[r2SCAN meta-GGA] a-In–Ga–Zn–O with cation ratio In:Ga:Zn = 1:3:6, In atom (neighbours O at 2.08, 2.14, 2.16, 2.18 and 2.19 Å; nearest metal Zn at 2.93 Å; 3.89 Å from the defect) at an O vacancy holding one H (charge 0; as H on metal; the missing O was bonded to 1 In and 2 Zn; nearest metals Zn at 1.8 Å, In at 2.2 Å, Zn at 2.5 Å, Zn at 2.8 Å and Zn at 3.0 Å) (remark: a learned potential made the glass; it may ionize in a larger cell; this form is never the stable one in HSE06): s-orbital spin population in the atom's PAW sphere = 0.004 electrons, p component of the local spin magnetization in the PAW sphere = 0.002 electrons, local d spin magnetization in the PAW sphere = 0.003 electrons
[ωB97M-V/SMD//B3LYP-D4] the aqueous cleavage of the Si-Si bond of Si(SiH3)2(OH)-SiH3 (a cluster model of silicon) by F⁻, 4 further explicit waters, etchant at 1 mol/L, associative path (remark: this method missed its lab check): gas-phase electronic contribution to the activation free energy at 25 °C = -52.0 kJ/mol, continuum solvation contribution to the Gibbs energy of activation at 25 °C = 65.9 kJ/mol, zero-point correction to the Gibbs free energy barrier at 25 °C = 0.3 kJ/mol, thermal contribution to the activation enthalpy (excluding zero-point energy) at 25 °C = 1.6 kJ/mol, entropic contribution (−TΔS‡) to the Gibbs free energy of activation at 25 °C = 48.6 kJ/mol
[r²SCAN+rVV10] regular Ge-Ge bond near the GeO₂/Ge(001) interface, 1.1 Å into the Ge from interface 1, total charge 0, reaction: Ge-Ge + HF → Ge-F + H-Ge (remark: one path at one site in one model; not checked against measurements): ΔEIS vs. neutral site + HF(g) = -0.42 eV, FS energy referenced to the separated reactants, neutral site and gas-phase HF = 0.84 eV
[transition-state theory on optB88-vdW//r²SCAN+rVV10] clean (0001) surface of ruthenium, reaction Ru(chd)(CO)3 → C9H7O3Ru* + H* (by C-H scission; Ru(chd)(CO)3 = tricarbonyl(1,3-cyclohexadiene)ruthenium) at a full inhibitor layer of acetic acid (bound by AcOH → C2H3O2* + ½ H2; 7.6 per nm²), less one molecule per cell,, in-plane cell area 1.57 nm², pressure of the gas 10 Pa (remark: not checked against measurements; a product has no bond to the surface, and might desorb; assumes that the H is carried off; with estimated vibrations): base-10 logarithm of the per-site net rate in s⁻¹ at 150 °C, assuming no competing reactions = -18.1, base-10 logarithm of the per-site net rate in s⁻¹ at 250 °C, assuming no competing reactions = -15.4, base-10 logarithm of the per-site net rate in s⁻¹ at 350 °C, assuming no competing reactions = -13.5